DFT results

transition-state theory on HSE06-D3(BJ)//r2SCAN+rVV10 predicts that the reaction HfCl4 → HfCl3* + Cl* at a full inhibitor layer of benzoic acid (bound by PhCOOH + OH* → C7H5O2* + H2O; 5.0 per nm²) on amorphous HfO2 with 6.7 OH per 100 Å² of surface (surface cell area 1.19 nm², p = 10 Pa) (remark: not checked against measurements; a higher saddle may lie on the way; one patch of a glass that a learned potential made; the product can fall back, so it assumes a further step that takes 1 s; with estimated vibrations) has a log10 of the site-normalised net rate (s⁻¹) at 150 °C, parallel reactions not considered of -36.7, a log10 of the site-normalised net rate (s⁻¹) at 250 °C, parallel reactions not considered of -32.3 and a log10 of the site-normalised net rate (s⁻¹) at 350 °C, parallel reactions not considered of -29.2.
transition-state theory on r2SCAN+rVV10 gives the reaction Mo(cht)(CO)3 → C10H7MoO3* + H* (by C-H scission, on the surface's metal atoms; Mo(cht)(CO)3 = tricarbonyl(cycloheptatriene)molybdenum) at a full inhibitor layer of trimethoxy(propyl)silane (bound by Si(nPr)(OMe)3 → SiC5H13O2* + CH3O*; 1.7 per nm²) on clean TiN(100) surface (surface cell area 1.78 nm², p = 10 Pa) (remark: not checked against measurements; an unconfirmed saddle; assumes that the H is carried off; with estimated vibrations) a log10 of the site-normalised net rate (s⁻¹) at 150 °C, parallel reactions not considered of -13.5, a log10 of the site-normalised net rate (s⁻¹) at 250 °C, parallel reactions not considered of -11.5 and a log10 of the site-normalised net rate (s⁻¹) at 350 °C, parallel reactions not considered of -10.2.
transition-state theory on r2SCAN+rVV10 predicts that the reaction Mo(CO)6 → Mo(CO)5* + CO at a full inhibitor layer of octylphosphonic acid (bound by OctPO3H2 + OH* → PC8H18O3* + H2O; 4.1 per nm²), less one molecule per cell, on amorphous SiO2 with 4.1 OH per 100 Å² of surface (surface cell area 1.45 nm², p = 10 Pa) (remark: not checked against measurements; an unconfirmed saddle; one patch of a glass that a learned potential made; the reference layer relaxed to a lower form; the separated products may be too high; the slab has a lower form; with estimated vibrations) has a log10 of the site-normalised net rate (s⁻¹) at 150 °C, parallel reactions not considered of -18.6, a log10 of the site-normalised net rate (s⁻¹) at 250 °C, parallel reactions not considered of -15.1 and a log10 of the site-normalised net rate (s⁻¹) at 350 °C, parallel reactions not considered of -12.8.
transition-state theory on rev-vdW-DF2//r2SCAN+rVV10 predicts that the reaction [C5H14NSi]* + Al(iBu)3 → iBu* + [C5H14NSi]Al(iBu)2* (Al(iBu)3 = triisobutylaluminium) at a full inhibitor layer of (dimethylamino)trimethylsilane (bound by SiMe3(NMe2) → SiC5H14N* + ½ H2; 2.0 per nm²) on bare W(110) (1.48 nm² cell, gas at 10 Pa) (remark: not checked against measurements; the product can fall back, so it assumes a further step that takes 1 s; with estimated vibrations) has a log10 of the site-normalised net rate (s⁻¹) at 150 °C, parallel reactions not considered of -27.3, a log10 of the site-normalised net rate (s⁻¹) at 250 °C, parallel reactions not considered of -23.0 and a log10 of the site-normalised net rate (s⁻¹) at 350 °C, parallel reactions not considered of -21.6.